DFT results

| crystal | space group | system | functional | remark | result |
|---|---|---|---|---|---|
| W2TiVO8 | No. 10 | neutral Vac_{O} (next to 2 Ti and 1 W), 24-atom cell | r2SCAN+D3(BJ) | not the ground state | D(E) averaged from about 0.4 eV below to about 0.4 eV above EF 0.351 states/eV per atom; near-EF spin polarization 44.87 %; net magnetic moment of the simulation cell (spin only) 8.003 μB; highest spin moment of any atom 1.765 μB |
| Sc2Pd2Pb | No. 127 | neutral V_{Pb}, 30-atom cell | DFT (PBEsol) | - | D(E) averaged from about 0.4 eV below to about 0.4 eV above EF 0.605 states/eV per atom |
| Heusler MnRh2Al | - | - | AM05 | - | D(E) averaged from about 0.4 eV below to about 0.4 eV above EF 0.589 states/eV per atom; near-EF spin polarization 78.51 %; highest spin moment of any atom 3.335 μB |
| La2Fe2GeSi | No. 99 | - | HSE06 hybrid DFT | - | D(E) averaged from about 0.4 eV below to about 0.4 eV above EF 0.642 states/eV per atom |